At the r²SCAN+rVV10 level, the etch step *GaF + HF(g) → *GaF-F + H (on 1 O), where F is shared with Ga (HF splitting its H-F bond; once the site has reacted with 1 HF) on clean (010) face of beta-Ga2O3 (cell area 1.37 nm²) (remark: not checked against measurements; other bonds change too; the surface is metastable, as it has a lower form) shows a ΔE of the same dissociation, separated reactants to lowest-energy product found, bonding not necessarily as in the equation of -1.92 eV.

At the rev-vdW-DF2//r²SCAN+rVV10 level, the etch step Br2(g) → 2 Br (each on 1 Ge) (Br2 breaking its Br-Br bond) on buckled-dimer p(2×2) phase of the pristine Ge(100) surface (cell area 1.28 nm²) (remark: not checked against measurements) shows a ΔE of the same dissociation, separated reactants to lowest-energy product found, bonding not necessarily as in the equation of -3.60 eV.